Simulation summary

With r2SCAN on HSE06 geometries, we obtain for the Pt_Al defect in sapphire (Al2O3) (charge -2, spin 1/2, about C1 symmetry, nucleus: O with 3 Al at 1.78 to 1.88 Å, 2.54 Å from the atom with the most spin) (remark: this charge is never the stable one; in a test radical the isotropic part was over 25% off the all-electron value) a ¹⁷O hyperfine coupling (Axx + Ayy + Azz)/3 of -33.3 MHz and a ¹⁷O dipolar hyperfine coupling T (A∥ = a_iso + 2T) of -7.95 MHz.

Calculations on an O atom (bonded to 3 In; 3.10 Å from the defect) at an O vacancy (charge 0; the missing O was bonded to 3 Ga; nearest metals Ga at 1.4 Å, Ga at 1.6 Å, Ga at 2.3 Å, In at 3.2 Å and In at 3.7 Å) in a-InGaO (In:Ga = 1:2) with r2SCAN (remark: such values missed their lab check; a learned potential made the glass; includes a lasting rearrangement of the glass) yield a C_Q (e²qQ/h) of ¹⁷O of 5.50 MHz and an asymmetry parameter η of the electric field gradient tensor of 0.55.

Calculations on vacancy-mediated migration of In in trigonal Ta2C (P-3m1) (on Ta's site, paired with a vacancy of Ta) with PBEsol on r2SCAN geometries (remark: not checked against measurements; activation energies built on it missed their lab check) yield a migration energy in the (001) plane of 4.01 eV, an upper bound on the 3D migration barrier of 6.21 eV and a peak energy of the highest impurity–vacancy exchange step, measured from the most strongly bound impurity–vacancy pair of 1.93 eV.

With rev-vdW-DF2, we obtain for the band of the rock of CH3 bonded to Si (mixed with the motion of the slab's own bonds; 4 modes per cell) at the reacting site before the step O-H* + SiMe3(NMe2) → O-SiMe3* + HNMe2 on α-cristobalite SiO2(101) with 2.4 OSiMe3 and 2.4 OH per nm² (1.6 nm² cell) (remark: such values missed their lab check in r2SCAN+rVV10; one of several forms of this termination; less sure, as it couples to atoms that were held) a harmonic freq. (intensity-weighted avg.) of 775 1/cm.